Simulation summary

At the WC level, In1 Ni1 Pd2 [P4/mmm, tetragonal] shows a longitudinal wave speed cL in a polycrystal of 4.825 km s⁻¹, a polycrystalline shear wave velocity of 2.346 km s⁻¹ and a Debye characteristic temperature from elastic data of 318.8 K.